DFT results

formula & space group & case & method & remark & substitutional energy [eV] \\
\hline
Sn2PbSi & P21/m & Sb substituting for Pb, 1 in 8 & PET-MAD-S 1.6 (machine-learned potential) & - & -0.2 \\
PbSrGeO₄ & P2₁2₁2₁ & fluorine-on-oxygen substitution (F(O)) (site 1 of 4), 1 in every 16 substituted & PBEsol+D3(BJ) & doubtful: it includes the strain energy of another functional's geometry & 0.6 \\